Calculated properties

[DFT-PBEsol] TiPdIn (P-62m), (10-10) surface, 4.4 Å film: N(E) within ~0.2 eV of E_F = 1.210 states/eV per atom, spin polarization near the Fermi level = 12.89 %, largest on-site spin moment = 0.309 Bohr magnetons
[revM06] Zn3Hg2Se2Te3 (Cm): calculated band gap E_g = 2.32 eV
[SG4] NH4At (P-43m), (110) surface plane, 9.2 Å film: conduction band minimum below the vacuum level = 2.38 eV
[DFT-r2SCAN] Mg4Cr4Fe8B15C (Fmm2): N(E) within ~0.4 eV of E_F = 0.348 states/eV per atom, spin polarization near the Fermi level = -21.89 %, largest on-site spin moment = 1.642 Bohr magnetons
[DFT-r2SCAN] AgPS (Pnma), (100) surface plane, 11.8 Å film: IP = 4.69 eV
[MACE-MPA-0 (machine-learned potential)] HfZr2Rh2NiAl3 (Amm2): bulk elastic modulus = 148 GPa
[DFT-r2SCAN] NbW4S10 (Cm), sheet, 1 layer (remark: doubtful: it includes the strain energy of another functional's geometry): E_f = -0.97 eV atom⁻¹
[DFT-HSE06] NiAlGe (F-43m), point defect Pd_Ni, 1 in 8: N(E) within ~0.4 eV of E_F = 0.260 states/eV per atom
[DFT-HSE06] BaPtPdIn2 (P4/nmm), (100) surface plane, 7.1 Å film (remark: doubtful: it includes the strain energy of another functional's geometry): E_surf = 0.72 J/m²
[DFT (LDA)] Zr5Ti4Ir4 (I4/m), (110) surface plane, 7.5 Å film: workfunction = 3.07 eV
[HLE17] YSc2RhAl3Si2 (Amm2): N(E) within ~0.4 eV of E_F = 0.378 states/eV per atom
[PET-MAD-S 1.6 (machine-learned potential)] Ti6CSb2 (Fm-3m): volume = 16.1 Å³ per atom
[DFT-r2SCAN] MgV2O4 (I4_1/amd), point defect Hf_V, 1 in 8: unit-cell parameter a = 5.959 angstrom, lattice constant c = 8.558 angstrom, average distance from the dopant site to its 6 nearest neighbors = 2.077 angstrom, change in cell volume per atom = 3.388 %
[rVV10] ScBiSb2Se6 (Cm) (remark: without LO-TO splitting): ω_max(Γ) = 223 cm⁻¹
[MEAM (force field)] MoPd2 (Cmcm): volume = 14.9 Å³ per atom
[MS-B86bl] Y2Pd2In (P4/mbm), (100) surface plane, 7.7 Å film (remark: doubtful: it includes the strain energy of another functional's geometry): E_surf = 1.33 J/m²
[DFT-PBEsol] Ag13In2 (P-1): N(E) within ~0.4 eV of E_F = 0.277 states/eV per atom, Voigt–Reuss–Hill shear modulus = 30.85 GPa, Hill-averaged Young's modulus = 84.71 GPa, polycrystalline Poisson's ratio ν (Hill average) = 0.373, aggregate compressional wave velocity V_P = 3.812 km/s, aggregate shear-wave velocity V_S = 1.716 km/s
[DFT-r2SCAN] full-Heusler MnCo2Si, point defect Au_Mn, 1 in 8 (remark: doubtful: the average over energy may be far from the value at the Fermi level itself, and can even change the other way): spin polarization near the Fermi level = 59.08 %
[DFT-HSE06] Ni2PtF8, (001) film, about 8 Å thick (on the ordered crystal's own axes), with Br for the outermost F: magnetic moment = 0.36 μ_B/atom
[PBEsol+DMFT] Co7Pd3 (P-6m2): largest lasting magnetic moment of any d shell in the paramagnetic regime = 1.605 Bohr magnetons, largest instantaneous d-shell moment m_inst = 1.886 Bohr magnetons
[DFT-HSE06] B5N3P2 (Imm2), point defect B_P^×, 70-atom cell: calculated maximum gap around the Fermi energy = 1.162 eV, calculated E_gap (HOMO-LUMO) = 1.162 eV
[DFT-r2SCAN] PdTe2 (P-3m1), point defect B_Te, 1 in 18: N(E) within ~0.4 eV of E_F = 0.456 states/eV per atom
[DFT-PBEsol] Y3PbC (Pm-3m), point defect Sb_Pb, 1 in 8: N(E) within ~0.4 eV of E_F = 0.442 states/eV per atom
[DFT-HSE06] ordered In0.75Ga0.25Se0.75S0.25, ultrathin sheet: conduction band minimum below the vacuum level = 4.16 eV
[OFR2] Cs2KVCl6 (Fm-3m): spin polarization near the Fermi level = 100 %, largest on-site spin moment = 1.844 Bohr magnetons
[MVS] TeSe2 (C2/m), ultrathin sheet, 1 layer: conduction band minimum below the vacuum level = 3.64 eV
[DFT-PBEsol] BaAg5Ga2 (Immm) (remark: without LO-TO splitting): ω_max(Γ) = 192 cm⁻¹
[DFT-PBEsol] In3AlNP3 (R3m), neutral P vacancy (site 2 of 6), 48-atom cell: calculated E_gap (HOMO-LUMO) = 0.000 eV
[SevenNet-0 (machine-learned potential)] IrPd2AgO6 (R3): bulk elastic modulus = 128 GPa
[MACE-MPA-0 (machine-learned potential)] ordered BaCu2Te0.25Se1.75 (Pm): volume = 23.0 Å³ per atom
[DFT-r2SCAN] Sr2In3Bi2 (C2/m), (100) surface plane, 16.8 Å film: N(E) within ~0.2 eV of E_F = 0.396 states/eV per atom
[rMS-RPBEl] SrZnGa2Sn (Imm2): N(E) within ~0.2 eV of E_F = 0.208 states/eV per atom